Computed values

Q: What does HSE06+D3 give for a 2D sheet of FI2KSn (P21/m) (1L)?
A: The calculated bandgap energy is 3.42 eV.

Q: What does HSE give for a (110) slab of AuCaLaPd (around 10 angstroms thick, outermost gold swapped out for silver)?
A: The calculated bandgap energy is 0.00 eV.